## In2AgZn in #225
r2SCAN results
minimum optical phonon frequency ω_min at the Γ point (imaginary modes negative): 61.14 cm⁻¹

## Cu2Mn3VO8 in R-3m
PET-OMat-S (machine-learned potential) results
minimum optical phonon frequency ω_min at the Γ point (imaginary modes negative): -292.5 cm⁻¹

## HfZr2MoO8 in #25
CHGNet 0.3.0 (machine-learned potential) results
minimum optical phonon frequency ω_min at the Γ point (imaginary modes negative): -76.51 cm⁻¹

## ordered YScAl0.5In0.5P3 in #10
MACE-MPA-0 (machine-learned potential) results
minimum optical phonon frequency ω_min at the Γ point (imaginary modes negative): 64.52 cm⁻¹

## ordered Sn0.25Si0.25Ge0.5 in #115, uniaxial ε_[100] = -3%, ε_⊥ = 0
PET-MAD-S 1.6 (machine-learned potential) results
minimum optical phonon frequency ω_min at the Γ point (imaginary modes negative): 72.31 cm⁻¹

## wurtzite gallium nitride in #186, -2% (0001) biaxial strain
Stillinger-Weber (force field) results
minimum optical phonon frequency ω_min at the Γ point (imaginary modes negative): 172.8 cm⁻¹

## RhCo in #156
PBE results
remark: not the ground state
minimum optical phonon frequency ω_min at the Γ point (imaginary modes negative): 93.36 cm⁻¹

## corundum-type indium oxide
PET-OMAD-S (machine-learned potential) results
minimum optical phonon frequency ω_min at the Γ point (imaginary modes negative): 121.0 cm⁻¹

## PdPt3 in #221
RPBE results
minimum optical phonon frequency ω_min at the Γ point (imaginary modes negative): 122.8 cm⁻¹

## ordered Sc0.8Ga0.2N in #166
PET-MAD-S 1.6 (machine-learned potential) results
minimum optical phonon frequency ω_min at the Γ point (imaginary modes negative): 98.13 cm⁻¹

## hexagonal-diamond germanium in #194, uniaxially strained by +2.4% along [11-20]
PBEsol results
minimum optical phonon frequency ω_min at the Γ point (imaginary modes negative): 48.59 cm⁻¹

## NaSr2SiI in P4mm, +2.25% shear strain between [100] and [001]
PBEsol results
minimum optical phonon frequency ω_min at the Γ point (imaginary modes negative): 41.85 cm⁻¹

## Na2Cd3Te4 in P-43m, at 1.5 GPa
PBEsol results
minimum optical phonon frequency ω_min at the Γ point (imaginary modes negative): 30.63 cm⁻¹

## ordered InP0.5As0.5 in #156, ε_biax = +3% in the (0001) plane, all other strains zero
GFN1-xTB (tight binding) results
minimum optical phonon frequency ω_min at the Γ point (imaginary modes negative): 23.71 cm⁻¹

## ordered In0.5Ga0.5As in #156
LDA results
minimum optical phonon frequency ω_min at the Γ point (imaginary modes negative): 44.60 cm⁻¹

## TiInP2 in #123
SevenNet-l3i5 (machine-learned potential) results
minimum optical phonon frequency ω_min at the Γ point (imaginary modes negative): -123.0 cm⁻¹

## vanadium disulfide (VS2) in #164, +2.4% (0001) biaxial strain
LDA results
minimum optical phonon frequency ω_min at the Γ point (imaginary modes negative): 247.4 cm⁻¹

## sodium bismuthate (NaBiO3) in #12
PBEsol results
minimum optical phonon frequency ω_min at the Γ point (imaginary modes negative): 94.79 cm⁻¹

## ZrSi2N4 in #160, +2.4% (0001) biaxial strain
PBEsol results
minimum optical phonon frequency ω_min at the Γ point (imaginary modes negative): 56.27 cm⁻¹
average ε_∞: 7.661
n_∞ (orientational average): 2.768
linear birefringence (e-ray index minus o-ray index): 0.126

## 2H delafossite copper indium oxide
PET-OMAD-S (machine-learned potential) results
minimum optical phonon frequency ω_min at the Γ point (imaginary modes negative): 30.18 cm⁻¹

## ordered Sn0.25Ge0.5625Si0.1875 in #156
PBEsol results
minimum optical phonon frequency ω_min at the Γ point (imaginary modes negative): 27.14 cm⁻¹

## Cu2In2SSe3 in C2
PET-MAD-S 1.6 (machine-learned potential) results
minimum optical phonon frequency ω_min at the Γ point (imaginary modes negative): 54.66 cm⁻¹

## iron telluride (FeTe), two-dimensional crystal
r2SCAN results
remark: doubtful
minimum optical phonon frequency ω_min at the Γ point (imaginary modes negative): 83.80 cm⁻¹

## NiCuAl2 in #123, uniaxial ε_[001] = +3%, ε_⊥ = 0
PET-OMat-S (machine-learned potential) results
minimum optical phonon frequency ω_min at the Γ point (imaginary modes negative): 133.3 cm⁻¹